DFT results

We ran r²SCAN on orthorhombic Sc-Rh-In compound Sc5Rh6In (Cmmm) and found that its Sc-3d N(EF) per eV per Sc atom is 0.19, its Rh-4d N(EF) per eV per Rh atom is 0.15, its In-5s N(EF) per eV per In atom is 0.025 and its In-5p N(EF) per eV per In atom is 0.25.